First-principles data

We ran r2SCAN molecular dynamics on the recoil ejection of SiF(NH2) from the surface of β-Si3N4(0001) with 6.0 NH2 and 6.0 NH per nm², then modified (added HF: 0.7 per nm²) (kick along the outward normal to the group SiF(NH2) as a whole, which has 2 Si-N bonds to the surface and whose Si lies 1.57 Å below the highest atom, 1.50 nm² cell at 0 K) (remark: not checked against measurements) and found that its outward translational energy of desorbed SiF(NH)(NH₂) (estimated, 14.08 eV recoil) is 1.00 eV and its outward translational energy of desorbed SiF(NH)(NH₂) (estimated, 15.36 eV recoil) is 2.52 eV.